Calculated properties

Calculations on RbKGa3 (I4/mmm) with r²SCAN yield an ab-plane hole mass of 0.58 m_0 and a c-axis hole effective mass of 15 m_0. Calculations on TbUSe4 (C2/m, No. 12) with r2SCAN+rVV10 yield an effective hole mass along a direction tilted 5° from the c axis of 0.54 m_0, a hole effective mass along the b axis of 1.8 m_0 and a hole effective mass at 5° from the normal to the bc plane of 2.9 m_0.